Q: What does r²SCAN+rVV10 give for one Cu atom on free-standing monolayer 1H-MoSe2 with two neighbouring empty Se columns (at the transition state for passing through)?
A: The out-of-plane distance from the center plane of the sheet is 0.01 Å, the q<sub>Bader</sub>(Cu) is 0.00 e, the Cu magnetic moment (Hirshfeld) is 0.05 μB, the N↑ − N↓ is 1 μB, the minimum Cu–Mo distance is 2.34 Å and the minimum Cu–Se distance is 2.53 Å.